DFT results

crystal	space group	system	theory	remark	substitutional energy [eV]
LiLa2CuO2S2	P-4m2	Mg substituting for Cu, 1 in 4	PBEsol+D3(BJ)	doubtful: it includes the strain energy of another functional's geometry	0.32
Ta2Nb4CN5	P-6m2	O substituting for N (site 1 of 3), 1 in 20	HSE06	-	-1.68
niobium sulfide NbS	No. 164	Sn incorporated on the Nb sublattice, 1-in-18 replacement	HSE06	doubtful: it includes the strain energy of another functional's geometry	3.52
Ir-Ag-Cu compound IrAgCu6	No. 123	Cd incorporated on the Ag sublattice, 1-in-4 replacement	r2SCAN	-	-0.21
Ga3NPSb	No. 5	Te incorporated on the Sb sublattice, 1-in-5 replacement	PET-OMat-S (machine-learned potential)	-	-0.23
Z-phase NbCrN	-	Pb incorporated on the Nb sublattice, 1-in-8 replacement	PBEsol	-	6.69
MnN	I4/mmm	B substituting for N, 1 in 16	PBEsol	-	1.31
Mg-Sc-Ni compound Mg2Sc3Ni3	No. 193	Co incorporated on the Ni sublattice, 1-in-12 replacement	r2SCAN	-	0.79
hafnium tungsten titanium silicide HfW2TiSi4	No. 6	Sb incorporated on the Si sublattice (site 1 of 4), 1-in-16 replacement	MACE-MPA-0 (machine-learned potential)	doubtful: it relaxed to a cell whose proportions differ from the given one's by over 8%	1.93
rhombohedral MoB2	-	Mn incorporated on the Mo sublattice, 1-in-8 replacement	PBEsol	-	0.77
molybdenum phosphide MoP2	No. 36	Zr incorporated on the Mo sublattice, 1-in-12 replacement	LDA	doubtful: it includes the strain energy of another functional's geometry	-0.28
La2ZrO5	Cmcm	Ca substituting for La, 1 in 8	HSE06	-	3.96
Cu3Au-type PtCu3	-	Cr incorporated on the Cu sublattice, 1-in-24 replacement	r2SCAN+rVV10	doubtful: it includes the strain energy of another functional's geometry	0.10
NbRu2Pt	P4/mmm	Mo substituting for Nb, 1 in 8	PBEsol	-	0.89
Ag2ZnSiO4	No. 7	Be incorporated on the Zn sublattice, 1-in-4 replacement	PBEsol	-	-2.49
cubic BaSi2	-	Zr incorporated on the Ba sublattice, 1-in-8 replacement	LAK	doubtful: it includes the strain energy of another functional's geometry	2.07
Ga3Al2B3P8	No. 16	Sn incorporated on the Ga sublattice (site 2 of 2), 1-in-6 replacement	r2SCAN	-	2.09
calcium platinum silicide Ca2PtSi	No. 160	Al incorporated on the Pt sublattice, 1-in-7 replacement	PET-OMat-S (machine-learned potential)	-	1.72
tetragonal SrTiO3	I4/mcm	S substituting for O (6-fold site), 1 in 24	HSE06	-	4.37
hafnium zirconium nitride HfZr5N6	No. 187	Sc incorporated on the Zr sublattice (site 1 of 3), 1-in-20 replacement	SG4	doubtful: it includes the strain energy of another functional's geometry	0.02
hexagonal Mn3Ge	No. 194	Cu incorporated on the Ge sublattice, 1-in-6 replacement	PBEsol	-	1.29
Ga6Al2P7Sb	P1	In substituting for Al (next to 2 P and 2 Sb), 1 in 4	LDA	doubtful: it includes the strain energy of another functional's geometry	0.78
Zn3S2Se	No. 4	Al incorporated on the Zn sublattice (site 2 of 3), 1-in-12 replacement	SG4	-	1.18
Al4TeSe2S	No. 156	I incorporated on the S sublattice, 1-in-4 replacement	SevenNet-0+D3(BJ) (machine-learned potential)	doubtful: the cell, or its vacuum, may be too small for this result	0.35